| Crystal | Space group | System | Method | Calculated band-gap energy [eV] | observed |
|---|---|---|---|---|---|
| iron triantimonide | Im$\bar{3}$ | -1.6% strain applied along the [111] axis | PBE | 0.00 | FeSb3 (skutterudite, Im-3): band gap = 0.02 eV (approximate, from transport; annealed multilayer film, electrical transport) |
| gamma-silicon nitride | Fd$\bar{3}$m | -1.5% isotropic strain within the (001) plane | HSE06@PBE | 4.69 | unstrained Si3N4 (γ, spinel, Fd-3m): band gap = 5.05 eV (direct) |
| ordered Nb$_{0.25}$Ta$_{0.75}$Si | Pmmm | - | SCAN | 0.00 | - |
| Mo2RhPtAl4 | R-3m | at 12 GPa | LDA | 0.00 | - |
| K2SnO3 | Pnma | - | PBE0@PBE | 4.73 | - |
| TiWHf$_{2}$O$_{8}$ | Pm | under biaxial strain of -2.4% in the (001) plane, other dimensions fixed | revPBE | 0.00 | - |
| lithium arsenide | P6$_{3}$/mmc | at the lattice parameters of Li$_{3}$P | LDA | 0.44 | - |
| HfSiO4 | P21 | - | PBE | 2.76 | HfSiO4 (amorphous): band gap = 6.0 eV |